Calculated properties

r2SCAN predicts that ZrTa2AlC2 (space group P63/mmc, #194) has a mean net atomic charge of Zr from Bader analysis of 1.86 e, a mean net atomic charge of Ta from Bader analysis of 1.13 e, a mean net atomic charge of Al from Bader analysis of -0.13 e and a mean net atomic charge of C from Bader analysis of -1.99 e.